Calculated properties

rev-vdW-DF2//r²SCAN+rVV10 predicts that the reaction [C4H9S]* + Hf(NO3)4 → NO3* + [C4H9S]Hf(NO3)3 at a full inhibitor layer of butanethiol (bound by BuSH → C4H9S* + ½ H2; 6.1 per nm²) on bare Cu(111) (1.48 nm² cell) (remark: not checked against measurements; a surface atom is drawn up, over an unknown barrier; an inhibitor lifts off the surface, over an unknown barrier; includes a rearrangement of the surface; the top may be a constrained point on the way into the layer) has a transition-state energy relative to the separated reactants of 2.22 eV.

optB88-vdW//rev-vdW-DF2 gives N(CH3)2-covered Mo(321) (1.11 nm² cell) (remark: a forced packing, past saturation) an average formation energy ΔE_form per adsorbed species at 7.2 adsorbates/nm², with gaseous CH4, NH3 and H2 as references of 1.47 eV and an average formation energy ΔE_form per adsorbed species at 8.1 adsorbates/nm², with gaseous CH4, NH3 and H2 as references of 2.03 eV.

HSE06 predicts that Br on O's site in alpha-Al2O3 (R-3c) (net spin 1 μB at charge +2 and 0 μB at charge +1, in a metastable form at charge +1) (remark: one charge is never the lowest (negative U)) has a configuration-coordinate difference ΔQ between the q = +2 and q = +1 equilibrium geometries of 1.97 amu^½ Å and a largest atomic displacement between the +2 and +1 charge states of 0.18 Å.

transition-state theory on r²SCAN+rVV10 predicts that the reaction [C4H7O]* + Ru(tmm)(CO)3 → [C4H7O]Ru(tmm)(CO)2* + CO (Ru(tmm)(CO)3 = tricarbonyl(trimethylenemethane)ruthenium) at a full inhibitor layer of butanal (bound by butanal → C4H7O* + H*; 3.8 per nm²), less one molecule per cell, on bare C54-TiSi2(001) (1.57 nm² cell, gas at 10 Pa) (remark: not checked against measurements; a spectator ligand has slipped on or left its metal; the slab has a lower form; with estimated vibrations) has a log10(net TOF / s⁻¹) at 150 °C, without competing reactions of -15.0, a log10(net TOF / s⁻¹) at 250 °C, without competing reactions of -12.2 and a log10(net TOF / s⁻¹) at 350 °C, without competing reactions of -10.4.

r²SCAN molecular dynamics gives the recoil ejection of SiCl from the surface of Cl-terminated Si(100)-(2×1) (one Cl per dimer atom) (kick along the outward normal to the group SiCl as a whole, which has 3 Si-Si bonds to the surface and whose Si lies 1.94 Å below the highest atom, 1.18 nm² cell at 0 K, one trajectory after a recoil of 9.525 eV) a peak restoring force F_max on SiCl of 4.80 eV/Å, a height gain of the SiCl at peak restoring force of 1.17 Å, a θ of ejected SiCl (from the normal, on clearing the surface) of 31 °, an in-plane translational energy of SiCl on leaving the surface of 0.18 eV, a rotational and vibrational kinetic energy of SiCl on leaving the surface of 0.52 eV and a kinetic energy E_k of the slab as the SiCl comes free of the surface of 1.09 eV.

HSE06 on r²SCAN geometries predicts that the O atom (of those within 4 Å) whose 1s level changes most at an O vacancy holding one H (charge -1; with two electrons trapped on metals) in amorphous InGaZnO4 quenched at 270 K/ps (remark: such values missed their lab check; a learned potential made the glass; most sites may ionize in a larger cell; some sites aren't minima in HSE06; most sites include a lasting rearrangement of the glass; most sites are probably less stable than at charge +1) has a mean abs(C_Q) of ¹⁷O over 22 sites of 4.21 MHz, a minimum magnitude of the ¹⁷O quadrupolar coupling constant C_Q over 22 sites of 2.19 MHz, a largest absolute ¹⁷O NQCC (C_Q) of 22 oxygen sites of 6.23 MHz, a spread (1 s.d.) in the absolute value of the nuclear quadrupole coupling constant C_Q of ¹⁷O among 22 sites of 1.18 MHz, a ¹⁷O C_Q magnitude (mean of the 3 sites with 1 In and 2 Ga neighbors) of 4.42 MHz and a size of the quadrupole coupling C_Q of ¹⁷O (mean over the 3 sites where it's bonded to 1 In, 1 Ga and 1 Zn) of 4.50 MHz.

r²SCAN + Boltzmann transport with a constant mean free path predicts that CaHg2 (P6/mmm) (r2SCAN structure) (remark: not checked against measurements) has a transverse Lorentz-force magnetoresistance Δρ/ρ (mean over three axes, B × MFP = 100 T nm) of 1.7 %, a transverse Lorentz-force magnetoresistance Δρ/ρ (mean over three axes, B × MFP = 1000 T nm) of 34 %, an orbital LMR at B × MFP = 100 T nm (mean of three axes) of 0.65 % and an orbital LMR at B × MFP = 1000 T nm (mean of three axes) of 11 %.

RPBE//r²SCAN+rVV10 predicts that the reaction H2 → H* + H* (on the surface's metal atoms) on Ru(0001) surface covered by a quarter monolayer of oxygen on hcp sites in a (2×2) pattern (1.01 nm² cell) (remark: r2SCAN+rVV10 missed its lab check on barriers) has an activation barrier from the adsorbed state of 0.12 eV and a transition-state energy relative to the separated reactants of -0.13 eV.

transition-state theory on rev-vdW-DF2//r²SCAN+rVV10 gives the reaction [C4H11O3Si]* + Ru(tmm)(CO)3 → [C4H11O3Si]Ru(tmm)(CO)2* + CO (Ru(tmm)(CO)3 = tricarbonyl(trimethylenemethane)ruthenium) at a full inhibitor layer of butyltrihydroxysilane (bound by Si(nBu)(OH)3 → SiC4H11O3* + H*; 2.8 per nm²), less one molecule per cell, on methylated amorphous SiO2 with 2.8 Si-CH3/nm² and 1.4 OH/nm² (model of SiOCH) (1.45 nm² cell, gas at 10 Pa) (remark: not checked against measurements; an unconfirmed saddle; one patch of a glass that a learned potential made; the slab may have a lower form; with estimated vibrations) a log10(net TOF / s⁻¹) at 150 °C, without competing reactions of -16.4, a log10(net TOF / s⁻¹) at 250 °C, without competing reactions of -13.4 and a log10(net TOF / s⁻¹) at 350 °C, without competing reactions of -11.3.

DD-RSH-CAM gives substitutional fluorine on the carbon site in 4H-silicon carbide (P63mc) (on the 2b site with 4 Si neighbours at a mean 1.88 Å) a (+/0) CTL above the VBM of 2.84 eV, a donor ionization energy (+/0) of 0.49 eV, an acceptor ionization energy (0/-) of 3.10 eV and a (0/-) CTL below the CBM of 0.24 eV.

HISS + transition-state theory with a kT/h prefactor gives an O vacancy near the interface of SiO2 on the polar faces of 4H-SiC (0.4 Å into the amorphous SiO2 from interface 2, the C face, (000-1), of 4H-SiC against SiO2, total charge +1, reaction: among the atoms of Si-H-C, a step that breaks C-H and forms C-Si and O-H) (remark: one path at one site in one model; a more direct path may be much lower; the products have a lower arrangement; not checked against measurements) a log10 of the ZPE-corrected reverse rate constant in s⁻¹ at 125 °C of 8.7 and a log10 of the ZPE-corrected reverse rate constant in s⁻¹ at 400 °C of 10.7.

HSE06 ΔSCF on r²SCAN geometries predicts that an O atom (of a hydroxyl; neighbours Ga at 1.95 Å (which has 4 O), Zn at 2.08 Å (4 O), Zn at 2.10 Å (5 O); H at 0.992 Å; 0.99 Å from the defect) at interstitial H (charge -1; as a hydroxyl; nearest metals Ga at 2.3 Å, Ga at 2.4 Å, Zn at 2.6 Å, Zn at 2.6 Å and Zn at 2.6 Å) in amorphous In-Ga-Zn-O (In:Ga:Zn = 2:1:1) (remark: a learned potential made the glass; it may ionize in a larger cell; metals trap two of the electrons, and in HSE06 such forms are almost never as stable as charge +1; without the cell's charged background, about 0.2 eV higher per unit of positive charge) has a ΔE_B(O 1s) with respect to the pristine-film O average of 1.51 eV.

B2GP-PLYP-D3(BJ)//ωB97X-D3(BJ) predicts that the gas-phase dissociative electron attachment e⁻ + Co(MeCp)2 → Co(MeCp)⁻ + MeCp (remark: not checked against measurements) has a thermochemical threshold at 0 K of 3.04 eV.

PBEsol predicts that a pseudomorphic Hf film on the bare TiC(100) surface (remark: the same calculation in r2SCAN+rVV10 missed its lab check on wetting) has a wetting energy per atom for monolayer 1 (relative to unstrained bulk metal, negative if wetting is favorable) of 0.08 eV, a ΔE per atom for adding monolayer 2 from unstrained bulk metal of -0.27 eV, a ΔE per atom for adding monolayer 3 from unstrained bulk metal of 0.10 eV, a difference in surface energy between the 1 ML-covered and clean substrate, film atoms referenced to the bulk metal of 0.13 J/m^2 and a binding energy per atom of the first monolayer relative to free atoms (positive = bound) of 6.98 eV.

r²SCAN predicts that H_i point defect near the interface of a-HfO2 on a-In3GaZn2O8 (3.0 Å into the amorphous In3GaZn2O8 from interface 1, bonded to 1 O at charge +1, bonded to 1 Hf + 1 Zn at charge -1, Fermi level at the VBM of amorphous In3GaZn2O8, against H2 molecules) (remark: one site in one model; not checked against measurements) has a formation energy of the +1 charge state of -1.97 eV and a formation energy of the 0 charge state of 2.21 eV.

DD-RSH-CAM gives substitutional hydrogen on the sulfur site in tungstenite (tungsten disulfide) (P63/mmc) (remark: this method missed its lab check) a highest stable charge state of 1 e and a lowest stable net charge of -1 e.